Simulation summary

With DFT (PBE), we obtain for rhombohedral GaInO₃ (space group R3c, No. 161) a density of 6.730 g/cm^3, an average nearest-neighbor distance of 1.998 Å, a unit-cell edge length a of 5.323 Å, a lattice parameter c of 14.03 Å, a mean Ga–neighbor distance (6 nearest neighbors) of 2.054 Å and a mean In–neighbor distance (6 nearest neighbors) of 2.204 Å. With DFT (r2SCAN), we obtain for monoclinic Ge₂Sb₂S₅ (space group Cm, No. 8) a density of 4.221 g/cm^3, an average nearest-neighbor distance of 2.484 Å, a unit-cell edge length a of 12.28 Å, a lattice constant b of 5.477 Å, a lattice parameter c of 8.613 Å and a β (conventional cell) of 131.8 degrees.